Computed values

crystal & system & theory & remark & C_Q(¹⁷O) [MHz] \\
\hline
amorphous form of InGaZnO$_4$ & O atom (bonded to 3 In and 1 Ga; 2.92 Å from the defect) at an O vacancy (charge +2; the missing O was bonded to 2 Ga and 1 Zn; nearest metals Ga at 2.3 Å, Zn at 2.6 Å, Ga at 3.0 Å, Ga at 3.4 Å and Zn at 3.4 Å) & HSE06 on r2SCAN geometries & such values missed their lab check; a learned potential made the glass & 3.61 \\